Formula	Space group	Functional	Cell volume per atom [A^3/atom]
ZnCaGe	#129	PET-OMAD-S (machine-learned potential)	20
Mo2SrSiGeC	#99	MACE-MPA-0 (machine-learned potential)	17